Computed values

Compound, Space group, System, Functional, Remark, Result
Ca1 Pt2 Sn1 Ti1, #119, keeping the CaTiPt₂Al lattice, HSE, -, lowest optical phonon at the zone centre (negative if imaginary) 82.88 cm⁻¹
F6 Li2 Ti1, #162, shear strain of +1.12% between the [0001] and [1-100] directions, PET-MAD-S 1.6 (machine-learned potential), -, energy relative to the unstrained cell 0.202 meV/atom; shear stress 0.568 GPa
Au2 P1 Rb1 Te4, #23, -, r²SCAN, -, hole mass (harmonic mean over directions) 0.659 m_e
C2 Ni1 Sc1, #38, -, WC, -, volume 10.4 Å³/atom
ordered GaTe₀.₁₂₅Se₀.₈₇₅, #156, -0.75% uniaxial strain parallel to [11-20], PET-MAD-S 1.6+D3(BJ) (machine-learned potential), -, volume 25.0 Å³/atom
N2 Na1 P1, #227, -, GGA-PBEsol, -, lowest optical phonon at the zone centre (negative if imaginary) -406.9 cm⁻¹
Ag1 Ru1 Ti1 Y1, #99, -, r²SCAN, doubtful, Drude plasma energy (along c) 3.624 eV
tetragonal BaO₂, -, +0.75% uniaxial strain parallel to [001], HSE, -, calculated smallest direct gap 3.776 eV